DFT results

- hydroxylated β-Ga2O3(010), with 5.8 terminal OH and 5.8 bridging OH per nm², O atom (in C2H3O2; bonded to C, and to Ga of the surface; one of 2 alike) of the adsorbed product of the step OH* + AcOH → OAc* + H2O, coverage 0.73 per nm²: r2SCAN on r2SCAN+rVV10 geometries (remark: the product may have lower forms) net Bader charge of the oxygen atom in the ground state -1.22 e, Bader charge of O with the core hole (hole charge included) -0.71 e, increase in the adsorbate's Bader electron population with the core hole (an overestimate of the charge transfer) 0.18, initial-state ΔBE(O 1s) range across like atoms (max − min) 0.10 eV